Calculated properties

crystal; system; functional; remark; segregation energy at the most stable site, relative to a substitutional site in bulk WSi2 (negative = favorable segregation) [eV]
B substituting for Si at the (211) twin boundary in C11b WSi2; areal solute density 1/0.85 nm⁻²; PBEsol; not checked against measurements; -1.12